Simulation summary

Calculations on hexagonal In3Ti3Zr (P6_3/m) with r2SCAN meta-GGA yield an electrons per atom (filled shells, Zr 4d) of 3.2, a band centre from the Fermi level (filled shells, Zr 4d) of -1.76 eV, an electrons per atom (filled shells, Ti 3d) of 2.9, a band centre from the Fermi level (filled shells, Ti 3d) of -1.22 eV, an electrons per atom (filled shells, In 5s) of 1.1 and a band centre from the Fermi level (filled shells, In 5s) of -6.14 eV.
Calculations on monoclinic RuFeMg2As2 (C2/m) with r2SCAN meta-GGA yield an electrons per atom (filled shells, Fe 3d) of 6.7, a band centre from the Fermi level (filled shells, Fe 3d) of -3.20 eV, an electrons per atom (filled shells, Ru 4d) of 7.6, a band centre from the Fermi level (filled shells, Ru 4d) of -2.67 eV, an electrons per atom (filled shells, As 4s) of 1.7 and a band centre from the Fermi level (filled shells, As 4s) of -12.30 eV.
Calculations on trigonal InRh3Y2 (P-3m1) with r2SCAN meta-GGA yield an electrons per atom (filled shells, Y 4d) of 2.0, a band centre from the Fermi level (filled shells, Y 4d) of -2.81 eV, an electrons per atom (filled shells, Rh 4d) of 8.4, a band centre from the Fermi level (filled shells, Rh 4d) of -2.55 eV, an electrons per atom (filled shells, In 5s) of 1.1 and a band centre from the Fermi level (filled shells, In 5s) of -6.45 eV.
Calculations on orthorhombic Cu10MgSr (Pmmm) with r2SCAN meta-GGA yield an electrons per atom (filled shells, Cu 3d) of 9.8 and a band centre from the Fermi level (filled shells, Cu 3d) of -3.11 eV.